DFT results

Task: estimate the r²SCAN result for Si3ON3H (Pm).
Answer: theoretical density 2.20 g/cm^3, energy above the lowest-energy combination of other phases 46 meV per atom and E_coh per atom 5.57 eV per atom

Q: What does r²SCAN give for BaMn2Ni2As3 (No. 115)?
A: The theoretical density is 6.38 g/cm^3, the E_coh per atom is 3.91 eV per atom and the density of states at the Fermi level is 0.362 per eV per atom.